Calculated properties

amorphous multicomponent oxide with In, Ga and Zn cations in a mole ratio of 3:1:1, O atom (neighbours Zn at 1.96 Å (which has 4 O), Zn at 1.98 Å (5 O), Zn at 2.11 Å (4 O), In at 2.14 Å (5 O); 2.5 Å from the defect) at interstitial H (charge -1; as H on metal; nearest metals Ga at 1.7 Å, In at 1.8 Å, Zn at 2.7 Å, In at 3.2 Å and In at 3.3 Å)
functional: r²SCAN
remark: not checked against measurements; a learned potential made the glass; usually not the lowest form at this charge; without the cell's charged background, about 0.2 eV higher per unit of positive charge; with the core hole its sign may differ
initial-state O 1s binding-energy shift (relative to its element's mean in the defect-free film): -0.50 eV
initial-state O 1s binding-energy shift (relative to the same atom without the defect): -0.42 eV

CoAl (Pm-3m), free-standing 1.2 nm thick (110) film, 6 atomic layers, with 8.9 H atoms/nm² adsorbed in an ordered layer on the top face
functional: RPBE on rescaled PBEsol geometries
remark: this method missed its lab check on elements' work functions
work function (mean of the top and bottom faces): 4.61 eV

the aqueous half-reaction [MoO4]²⁻ + 2 H2O + H⁺ + e⁻ ⇌ [MoO(OH)5]²⁻
functional: LC-ωPBE-D3(BJ)/SMD//B3LYP-D4 with no outer waters
remark: the same calculation in ωB97M-V/SMD missed its lab check; the method's mean absolute error on like measurements is 0.44 V
standard reduction potential vs SHE: -0.80 V

Ir(111), with a quarter layer of O in fcc hollows (2×2), surface Ir atom (bonded to 9 Ir, and to Cl of the adsorbate; 1.2 Å below the adsorbate-free surface's top heavy atom; one of 2 alike) beside reacted PCl3 (split into Cl2P (on Ir and O) and Cl (on Ir)), coverage 0.98 per nm²
functional: r2SCAN ΔSCF on r2SCAN+rVV10 geometries
remark: its lab check passed, but had no case like this; other products may be lower
core-level Ir 4f7/2 binding energy (from the Fermi level, calibrated to one measured line): 60.44 eV
core-level Ir 4f7/2 binding-energy shift (relative to the substrate's own line): -0.37 eV
initial-state part of the Ir 4f7/2 shift (relative to the substrate's own line): -0.41 eV
final-state (screening) part of the Ir 4f7/2 shift (relative to the substrate's own line): 0.04 eV

reaction Co(tmeda)Cl2(g) + 3/2 Si2H6(g) → CoSi2(s) + tmeda(g) + SiCl2(g) + 9/2 H2(g), tmeda: tetramethylethylenediamine
functional: rev-vdW-DF2
remark: this method missed its lab check, putting depositions too far uphill
electronic reaction energy: -1.56 eV
reaction free energy with each gas at 1 bar (200 °C): -3.97 eV
reaction free energy with each gas at 1 bar (300 °C): -4.40 eV
reaction free energy with each gas at 1 bar (400 °C): -4.85 eV

TiO2 (structure type: anatase), (112) epilayer, biaxial strain -2%, SG C2/c, parent anatase axes, a ≤ b, single domain, T = 0 K, const. strain
functional: GGA-PBEsol
remark: the same calculation in r2SCAN+rVV10 missed its lab check
lowest principal static permittivity: 27.4
middle principal static permittivity: 53.5
highest principal static permittivity: 63.3

B + O system (two neutral atoms in free space), lowest electronic state found, head-on collision, vs. center-of-mass energy
functional: scalar-relativistic r2SCAN
remark: not checked against measurements
distance of closest approach (at 1000 eV): 0.1994 Å
distance of closest approach (at 3000 eV): 0.1053 Å

amorphous ternary oxide containing indium and gallium in a mole ratio of 3 to 1, In atom (bonded to 5 O; to 6 O without the defect; 3.44 Å from the defect) at interstitial H (charge -1; as H on metal; nearest metals In at 1.9 Å, In at 2.0 Å, Ga at 3.0 Å, In at 3.1 Å and In at 3.4 Å)
functional: HSE06 on r2SCAN geometries
remark: such values missed their lab check, which had only other elements; a learned potential made the glass; usually not the lowest form at this charge; includes a lasting rearrangement of the glass
quadrupole coupling C_Q of ¹¹⁵In: -308 MHz